First-principles data

SnRh₆W [P4/mmm, #123], Ti substituting for W, substituted fraction x = 1/4 by DFT (r2SCAN) → lattice constant a 3.873 Å, lattice constant c 7.766 Å, mean distance from the doped site to its 12 nearest neighbours 2.709 Å, change in volume per atom -0.142 %
Al₅CoY [P4/mmm, #123], Ge substituting for Al (12-fold site), substituted fraction x = 1/20 by DFT (r2SCAN) → lattice constant a 4.173 Å, lattice constant c 6.852 Å, mean distance from the doped site to its 12 nearest neighbours 3.004 Å, change in volume per atom -0.088 %
ordered Sn₀.₃₇₅Ge₀.₆₂₅Se₀.₁₂₅Te₀.₈₇₅ [P1, #1] by DFT-PBEsol → lattice constant a 4.234 Å, lattice constant b 7.478 Å, lattice constant c 14.07 Å
GaCuSiSe₄ [I-4, #82], Cd substituting for Ga, substituted fraction x = 1/5 by DFT (r2SCAN) → lattice constant a 5.666 Å, lattice constant c 10.31 Å, mean distance from the doped site to its 4 nearest neighbours 2.623 Å, change in volume per atom 1.644 %
Pd₈W [I4/mmm, #139] by DFT (r2SCAN) → lattice constant a 8.274 Å, lattice constant c 3.925 Å, density 12.79 g/cm³, mean distance to the nearest neighbour 2.695 Å, shortest distance between two atoms 2.676 Å
ringwoodite (Mg₂SiO₄), Se substituting for O, substituted fraction x = 1/16 by DFT (r2SCAN) → lattice constant a 8.277 Å, mean distance from the doped site to its nearest neighbour 2.126 Å, change in volume per atom 8.142 %
BiPb₂ScO₆ [P2₁/c, #14], Sb substituting for Bi, substituted fraction x = 1/4 by DFT (r2SCAN) → lattice constant a 5.833 Å, lattice constant b 5.806 Å, lattice constant c 10.06 Å, mean distance from the doped site to its 6 nearest neighbours 2.002 Å, change in volume per atom -1.352 %
MoIr2Co [Amm2], Pt substituting for Ir (site 2 of 3), 1 in 16 by DFT (r2SCAN) → lattice constant a 4.313 Å, lattice constant b 5.438 Å, lattice constant c 9.348 Å, mean distance from the doped site to its 12 nearest neighbours 2.702 Å, change in volume per atom 0.272 %
ordered BeSnP₁.₅Sb₀.₅ [P1, #1] by hybrid DFT (HSE06) → lattice constant a 5.555 Å, lattice constant b 5.567 Å, lattice constant c 6.796 Å, density 4.537 g/cm³, mean distance to the nearest neighbour 2.305 Å, mean distance from Sb to its 2 nearest neighbours 2.426 Å
NbGe₂ [P3₂12, #153], Pt substituting for Ge, substituted fraction x = 1/18 by DFT (r2SCAN) → lattice constant a 4.972 Å, lattice constant c 6.822 Å, mean distance from the doped site to its 10 nearest neighbours 2.767 Å, change in volume per atom 0.461 %
GaScMg [Pnma, #62] by DFT (r2SCAN) → lattice constant a 6.825 Å, lattice constant b 4.260 Å, lattice constant c 8.257 Å, density 3.845 g/cm³, mean distance to the nearest neighbour 2.755 Å, shortest distance between two atoms 2.702 Å
BaSrMg2Bi4 [I4mm] by DFT (r2SCAN) → lattice constant a 4.676 Å, lattice constant c 24.52 Å
Co₉MnV₂ [P4/mmm, #123] by DFT (r2SCAN) (remark: doubtful) → lattice constant a 3.537 Å, lattice constant c 10.75 Å
NbInSr₂O₆ [P2₁/c, #14], Zr substituting for Nb, substituted fraction x = 1/4 by DFT (r2SCAN) → lattice constant a 5.754 Å, lattice constant b 5.795 Å, lattice constant c 9.974 Å, mean distance from the doped site to its 6 nearest neighbours 2.079 Å, change in volume per atom 1.210 %
LaPt2Al3 [P6/mmm] by DFT (r2SCAN) → lattice constant a 5.541 Å, lattice constant c 4.192 Å
AlAgY [P31m, #157] by DFT (r2SCAN) → lattice constant a 7.238 Å, lattice constant c 4.218 Å
NbZrHf₂N₄ [Pmm2, #25], Ru substituting for Nb, substituted fraction x = 1/4 by DFT (r2SCAN) → lattice constant a 3.202 Å, lattice constant b 4.487 Å, lattice constant c 6.500 Å, mean distance from the doped site to its 6 nearest neighbours 2.367 Å, change in volume per atom 1.217 %
tetragonal SrTiO3 [I4/mcm], Lu substituting for Ti, 1 in 8 by DFT (r2SCAN) → lattice constant a 5.575 Å, lattice constant c 7.954 Å, mean distance from the doped site to its 6 nearest neighbours 2.126 Å, change in volume per atom 3.224 %
Ga4Al2P3Sb3 [Cm] by DFT (r2SCAN) → lattice constant a 13.55 Å, lattice constant b 4.101 Å, lattice constant c 11.63 Å, β of the conventional cell 115.0 °
In₃Rh₄Mg [I4/mmm, #139], Tl substituting for In (site 1 of 2), 8.33% Tl doping by DFT (r2SCAN) → lattice constant a 4.497 Å, lattice constant c 12.72 Å, mean distance from the doped site to its 8 nearest neighbours 2.776 Å, change in volume per atom 0.456 %
β′-Mg₉Si₅, Ru substituting for Si (site 1 of 3), substituted fraction x = 1/10 by DFT (r2SCAN) → lattice constant a 7.171 Å, lattice constant c 12.14 Å, mean distance from the doped site to its 9 nearest neighbours 2.698 Å, change in volume per atom -0.391 %
In₆Se₅S [P3m1, #156], Zn substituting for In (site 2 of 6), substituted fraction x = 1/18 by r2SCAN+D3(BJ) → lattice constant a 4.004 Å, lattice constant c 24.71 Å, mean distance from the doped site to its 4 nearest neighbours 2.496 Å, change in volume per atom -1.392 %
L12 Cu₃Pt, W substituting for Pt, substituted fraction x = 1/8 by DFT (r2SCAN) → lattice constant a 3.685 Å, mean distance from the doped site to its 12 nearest neighbours 2.596 Å, change in volume per atom 0.175 %
GaAlTiLi [Pmm2, #25] by DFT (r2SCAN) → lattice constant a 3.811 Å, lattice constant b 3.979 Å, lattice constant c 7.974 Å, density 4.162 g/cm³, mean distance to the nearest neighbour 2.738 Å, mean distance from Li to its 12 nearest neighbours 2.776 Å
PtSeTe [P2₁/m, #11] by DFT-PBEsol → lattice constant a 4.989 Å, lattice constant b 3.913 Å, lattice constant c 6.751 Å, density 10.12 g/cm³, mean distance to the nearest neighbour 2.578 Å, β of the conventional cell 90.67 °
ordered SnS₀.₈Se₁.₂ [P3m1, #156], Sb substituting for Sn (site 4 of 5), substituted fraction x = 1/15 by r2SCAN+D3(BJ) → lattice constant a 3.763 Å, lattice constant c 30.62 Å, mean distance from the doped site to its 6 nearest neighbours 2.702 Å, change in volume per atom 0.302 %
GaAlNP [Cm], Sb substituting for P (site 2 of 3), 1 in 9 by DFT (r2SCAN) → lattice constant a 13.22 Å, lattice constant b 3.520 Å, lattice constant c 8.302 Å, mean distance from the doped site to its 4 nearest neighbours 2.480 Å, change in volume per atom 2.408 %
Co₂NiGe₂ [P-6m2, #187] by DFT (r2SCAN) (remark: not the ground state) → lattice constant a 3.913 Å, lattice constant c 4.838 Å, density 8.330 g/cm³, mean distance to the nearest neighbour 2.318 Å, shortest distance between two atoms 2.259 Å
NbLaBa₂O₆ [C2/m, #12], In substituting for Nb, substituted fraction x = 1/4 by DFT (r2SCAN) → lattice constant a 10.57 Å, lattice constant b 6.109 Å, lattice constant c 6.188 Å, mean distance from the doped site to its 6 nearest neighbours 2.132 Å, change in volume per atom 0.934 %
In₅MnLa [P4/mmm, #123] by DFT (r2SCAN) → lattice constant a 4.789 Å, lattice constant c 7.710 Å
B2 AlFe, Au substituting for Fe, substituted fraction x = 1/16 by DFT (r2SCAN) (remark: doubtful) → lattice constant a 2.899 Å, mean distance from the doped site to its 8 nearest neighbours 2.602 Å, change in volume per atom 5.148 %
TiTa₂O₆ [C2/m, #12], N substituting for O (site 4 of 5), 8.33% N doping by DFT (r2SCAN) → lattice constant a 9.075 Å, lattice constant b 6.746 Å, lattice constant c 7.377 Å, mean distance from the doped site to its 3 nearest neighbours 2.001 Å, change in volume per atom -0.205 %